{"compound": "Al2 Au2 U1", "space_group": "P4/nmm, tetragonal", "method": "DFT (r2SCAN)", "mass density [g/cm³]": 11.4}
{"compound": "B2 Fe1 Hf2", "space_group": "Cmmm, orthorhombic", "method": "DFT (r2SCAN)", "mass density [g/cm³]": 11.7}
{"compound": "Ca1 Ge1 Pt2 Si1", "space_group": "P4/nmm, tetragonal", "method": "DFT (r2SCAN)", "remark": "elastically unstable", "mass density [g/cm³]": 9.77}
{"compound": "Eu2 Ge1 Se4", "space_group": "P2_1/m, monoclinic", "measured": "density = 5.77 g/cm³ (β, monoclinic, 673 K, calculated from X-ray cell)", "method": "r2SCAN+rVV10", "mass density [g/cm³]": 6.10}
{"compound": "Bi4 Pd4 Sr3", "space_group": "Immm, orthorhombic", "method": "r2SCAN+rVV10", "mass density [g/cm³]": 8.50}
{"compound": "B2 Cd1 H8", "space_group": "P4_2nm, tetragonal", "method": "DFT (r2SCAN)", "mass density [g/cm³]": 2.26}
{"compound": "Ge1 Ni6 S2", "space_group": "I4mm, tetragonal", "method": "DFT (r2SCAN)", "mass density [g/cm³]": 7.36}
{"compound": "SrSn2Se3", "space_group": "Immm", "method": "r2SCAN+rVV10", "mass density [g/cm³]": 5.50}
{"compound": "S6 Si1 Sn4", "space_group": "Cc, monoclinic", "method": "r2SCAN+rVV10", "remark": "elastically unstable", "mass density [g/cm³]": 3.83}
{"compound": "Au1 La1 S2 Se1 Sr1", "space_group": "Cmcm, orthorhombic", "method": "r2SCAN+rVV10", "remark": "elastically unstable", "mass density [g/cm³]": 6.14}
{"compound": "Ca1 O3 Ti1", "space_group": "Cmcm, orthorhombic", "measured": "Ca1 O3 Ti1 (orthorhombic perovskite, Pnma): density = 4.03 g/cm³ (from X-ray cell)", "method": "DFT (r2SCAN)", "mass density [g/cm³]": 4.04}
{"compound": "Ag4 O19 Ru6", "space_group": "I23, cubic", "method": "DFT (r2SCAN)", "mass density [g/cm³]": 6.01}